Calculated properties

Calculations on PdRuF6 in P3 with optPBE-vdW (remark: doubtful: it includes the strain energy of another functional's geometry) yield an energy relative to the R-3 order of 11.96 meV/atom.
Calculations on ordered Ga0.5Al0.5BAs2 in Amm2 with DFT-PBEsol yield a volume of 17.9 Å³ per atom.
With HSE12s, we obtain for YbNiIn2 in Cmcm (-1% uniaxial strain along [010]) a density of states within about 0.2 eV of the Fermi level of 0.333 states/eV per atom.
With HSEsol, we obtain for Hf6Sn2As in P-62m a density of states within about 0.2 eV of the Fermi level of 0.269 states/eV per atom.
With r2SCAN+D3(BJ), we obtain for SiH8 in I-4m2 (at 1 GPa) (remark: doubtful) a mean electron effective mass of 0.72 electron masses.
Calculations on Sr3PbH2 in Cmcm with hybrid DFT (HSE06) yield a mean electron effective mass of 0.22 electron masses.
With DFT-PBEsol, we obtain for NbMoCo8Al2 in P3m1 a lowest optical phonon at the zone centre (negative if imaginary) of 56.35 cm⁻¹.
With r2SCAN+D4, we obtain for C10H10Cl6IN2P in C2/m (remark: doubtful) a hole mass (harmonic mean over directions) of 2.016 m_e.